Computed values

DFT (PBEsol) run on (100) orthorhombic BaFe₂OS₂ surface (Pmmn), film thickness 3.8 Å finished: ionization potential = 4.23 eV
revPBE run on (0001) 4H-Ge surface, H-terminated 20.0 Å slab finished: ionization potential = 4.23 eV
DFT (PBEsol) run on Zn₂PI, sheet (remark: doubtful) finished: ionization potential = 3.88 eV
HSE06 hybrid DFT run on (010) monoclinic In₂GaAl₃P₃As₃ surface (Cm), film thickness 6.1 Å finished: ionization potential = 5.67 eV
r2SCAN+rVV10 run on O1-NiO2 (P-3m1), sheet, 3 layers finished: ionization potential = 8.50 eV
r2SCAN+D3(BJ) run on InP, (110) film, about 8 Å thick, with bismuth in place of the outermost phosphorus finished: ionization potential = 3.72 eV
PBEsol+D3 run on (010) monoclinic BaNCSCl surface (P2₁/m), film thickness 7.0 Å finished: ionization potential = 5.44 eV
DFT-LDA run on Hg2SSe (P63mc), (10-10) surface, 11.3 Å film finished: ionization potential = 5.66 eV